With r2SCAN meta-GGA, we obtain for Pb substituting for Al at the Σ7 (321)[-111] symmetric tilt grain boundary in fcc Al (one Pb atom per 0.30 nm² of boundary, pulled along its normal at 0 K with the lateral lattice held, 52-site bicrystal 4.9 Å across at its narrowest with boundaries 14 Å apart, strain counted from the clean bicrystal's length) a most-stretched Al–Al bond length at 0% strain of 3.09 Å and a centre-to-nearest-nucleus radius of the biggest void at 0% elongation of 2.2 Å.